DFT results

Compound	System	Functional	Remark	Shortest Ga–N bond length [Å]	Ga-N bond length (max) [Å]	Distance from surface Ga to the bonded O atom of the adsorbate [Å]
pristine GaN(10-10)	surface Ga atom (bonded to 3 N, and to O of the adsorbate; level with the adsorbate-free surface's top heavy atom) beside intact adsorbed iPrOH, at a coverage of 1.01/nm²	r2SCAN+rVV10	at best metastable, as a reacted form is lower	1.85	1.95	1.99